Relaxed structures from a DFT study of In on Ge's site next to S on Ge's site in Ge (Fd-3m); at the measured lattice

They can include metastable forms, forms that only their symmetry keeps from distorting, and reference structures, such as a clean host or a free molecule. Many lattices were held, and may come from another functional. Learned potentials proposed many of the starting structures, and made any amorphous part.

A supercell with the defect (214 Ge, 1 In and 1 S atoms, charge +1), relaxed in r2SCAN:
216
Lattice="-16.9712 0.0001 0 -0.0001 16.9732 0 0 0 -16.9735" pbc="T T T"
Ge -16.255 0.717 -16.257
Ge -10.606 0.708 -16.265
Ge -4.951 0.712 -16.267
Ge -13.435 3.537 -16.265
Ge -7.783 3.532 -16.264
Ge -2.121 3.536 -16.262
Ge -16.268 6.36 -16.269
Ge -10.611 6.361 -16.264
Ge -13.431 9.194 -16.267
Ge -2.172 9.185 -16.267
Ge -10.607 12.023 -16.262
Ge -4.959 11.972 -16.267
Ge -7.784 14.847 -16.269
Ge -13.426 14.861 -16.257
Ge -4.959 6.329 -16.232
Ge -7.815 9.185 -16.232
Ge -16.241 12.058 -16.243
Ge -2.086 14.875 -16.243
Ge -12.019 2.124 -14.852
Ge -0.705 2.125 -14.852
Ge -9.194 4.95 -14.851
Ge -14.848 4.952 -14.852
Ge -0.698 7.79 -14.862
Ge -12.018 13.439 -14.851
Ge -6.354 13.446 -14.862
Ge -9.192 16.268 -14.852
Ge -6.368 2.123 -14.849
Ge -3.538 4.932 -14.834
Ge -12.02 7.776 -14.85
Ge -6.372 7.771 -14.846
Ge -14.844 10.597 -14.847
Ge -9.211 10.606 -14.834
Ge -3.54 10.604 -14.825
Ge -0.704 13.44 -14.827
Ge -14.845 16.271 -14.849
Ge -3.548 16.272 -14.846
Ge -13.433 0.71 -13.434
Ge -7.781 0.707 -13.436
Ge -2.116 0.705 -13.438
Ge -16.264 3.536 -13.437
Ge -10.608 3.536 -13.435
Ge -4.954 3.526 -13.425
Ge -13.436 6.362 -13.436
Ge -7.785 6.359 -13.429
Ge -2.129 6.37 -13.443
Ge -16.266 9.194 -13.43
Ge -10.617 9.191 -13.425
Ge -4.963 9.181 -13.425
Ge -13.438 12.028 -13.438
Ge -7.774 12.015 -13.443
Ge -2.123 12.021 -13.42
Ge -4.951 14.85 -13.43
Ge -16.256 14.86 -13.427
Ge -10.607 14.852 -13.437
Ge -14.848 2.124 -12.022
Ge -9.192 2.124 -12.023
Ge -3.535 2.117 -12.029
Ge -12.019 4.951 -12.023
Ge -6.366 4.95 -12.018
Ge -0.703 4.955 -12.03
Ge -14.846 7.776 -12.022
Ge -9.193 7.778 -12.018
Ge -3.536 7.776 -12.017
Ge -12.026 10.609 -12.029
Ge -6.367 10.608 -12.017
Ge -0.705 10.606 -12.014
Ge -14.848 13.439 -12.02
Ge -9.188 13.441 -12.03
Ge -3.538 13.44 -12.014
Ge -12.019 16.269 -12.022
Ge -6.367 16.27 -12.022
Ge -0.706 16.268 -12.02
Ge -16.263 0.707 -10.608
Ge -10.607 0.708 -10.608
Ge -4.953 0.718 -10.616
Ge -13.435 3.536 -10.608
Ge -7.781 3.537 -10.605
Ge -2.122 3.527 -10.616
Ge -16.264 6.361 -10.611
Ge -10.606 6.362 -10.605
Ge -4.953 6.362 -10.602
Ge -13.425 9.191 -10.616
Ge -7.781 9.191 -10.602
Ge -2.123 9.19 -10.604
Ge -16.262 12.023 -10.606
Ge -10.616 12.023 -10.615
Ge -4.954 12.021 -10.604
Ge -13.436 14.852 -10.608
Ge -7.782 14.852 -10.61
Ge -2.122 14.854 -10.606
Ge -12.018 2.125 -9.196
Ge -6.365 2.127 -9.195
Ge -0.703 2.117 -9.193
Ge -3.533 4.941 -9.204
Ge -14.847 4.951 -9.197
Ge -9.19 4.954 -9.193
Ge -12.016 7.779 -9.195
Ge -6.358 7.786 -9.184
Ge -0.704 7.774 -9.198
Ge -14.832 10.607 -9.212
Ge -9.202 10.611 -9.204
Ge -3.538 10.606 -9.194
Ge -12.026 13.442 -9.192
Ge -6.369 13.441 -9.198
Ge -0.71 13.434 -9.195
Ge -14.847 16.269 -9.195
Ge -9.193 16.269 -9.197
Ge -3.537 16.284 -9.212
Ge -13.435 0.708 -7.782
Ge -7.783 0.713 -7.783
Ge -2.126 0.7 -7.773
Ge -16.263 3.533 -7.783
Ge -10.605 3.538 -7.781
Ge -4.952 3.539 -7.779
Ge -13.43 6.361 -7.783
Ge -7.777 6.367 -7.775
Ge -2.123 6.352 -7.791
Ge -16.233 9.188 -7.813
Ge -10.604 9.192 -7.779
Ge -4.945 9.199 -7.764
Ge -13.443 12.018 -7.773
Ge -7.791 12.021 -7.791
Ge -2.125 12.019 -7.781
Ge -16.267 14.848 -7.783
Ge -10.61 14.853 -7.783
Ge -4.956 14.883 -7.813
Ge -14.844 2.124 -6.371
Ge -9.192 2.128 -6.369
Ge -3.534 2.127 -6.368
Ge -0.703 4.947 -6.373
Ge -12.015 4.952 -6.369
Ge -6.357 4.961 -6.36
Ge -14.844 7.773 -6.374
Ge -9.183 7.786 -6.36
Ge -3.515 7.775 -6.371
Ge -12.016 10.61 -6.368
Ge -6.369 10.629 -6.37
Ge -0.683 10.581 -6.414
Ge -14.859 13.447 -6.356
Ge -9.197 13.441 -6.373
Ge -3.563 13.461 -6.414
Ge -12.019 16.271 -6.371
Ge -6.371 16.272 -6.374
Ge -0.697 16.257 -6.356
Ge -16.264 0.714 -4.951
Ge -10.616 0.72 -4.954
Ge -4.96 0.716 -4.96
Ge -13.423 3.527 -4.954
Ge -7.78 3.54 -4.951
Ge -2.122 3.539 -4.953
Ge -16.231 6.329 -4.957
Ge -10.604 6.364 -4.951
Ge -2.021 9.142 -4.998
Ge -13.427 9.184 -4.96
Ge -16.269 11.975 -4.957
Ge -10.604 12.022 -4.953
Ge -5.002 12.123 -4.998
Ge -2.17 14.847 -4.957
Ge -13.43 14.852 -4.951
Ge -7.815 14.885 -4.957
Ge -4.945 6.379 -4.945
Ge -7.765 9.199 -4.944
Ge -0.679 7.729 -3.565
In -3.556 10.588 -3.553
Ge -6.415 13.465 -3.565
Ge -0.651 13.493 -3.56
Ge -12.023 2.12 -3.538
Ge -6.365 2.128 -3.537
Ge -0.702 2.132 -3.541
Ge -14.829 4.934 -3.539
Ge -9.201 4.943 -3.535
Ge -3.537 4.952 -3.54
Ge -12.015 7.779 -3.537
Ge -6.369 7.775 -3.517
Ge -14.824 10.607 -3.539
Ge -9.191 10.607 -3.54
Ge -12.011 13.442 -3.541
Ge -14.841 16.275 -3.548
Ge -9.21 16.287 -3.539
Ge -3.537 16.292 -3.539
Ge -16.269 9.189 -2.169
Ge -4.956 14.847 -2.169
Ge -13.435 0.708 -2.117
Ge -7.771 0.7 -2.125
Ge -2.121 0.725 -2.122
Ge -16.26 3.538 -2.121
Ge -10.614 3.53 -2.12
Ge -4.952 3.54 -2.122
Ge -13.443 6.373 -2.126
Ge -7.79 6.353 -2.122
Ge -2.124 6.363 -2.123
Ge -10.604 9.191 -2.122
Ge -13.418 12.023 -2.122
Ge -7.781 12.02 -2.123
Ge -16.239 14.877 -2.088
Ge -10.606 14.855 -2.12
Ge -5.004 9.139 -2.017
S -2.004 12.141 -2.01
Ge -14.847 2.127 -0.708
Ge -9.188 2.117 -0.707
Ge -3.538 2.131 -0.706
Ge -6.37 4.947 -0.706
Ge -0.71 4.95 -0.711
Ge -12.026 4.955 -0.707
Ge -3.563 7.728 -0.682
Ge -14.861 7.791 -0.7
Ge -9.197 7.774 -0.706
Ge -12.012 10.607 -0.706
Ge -6.415 10.581 -0.682
Ge -0.655 10.585 -0.65
Ge -14.824 13.441 -0.706
Ge -9.194 13.434 -0.711
Ge -12.017 16.269 -0.708
Ge -6.353 16.255 -0.7
Ge -0.704 16.292 -0.706
Ge -3.56 13.49 -0.65
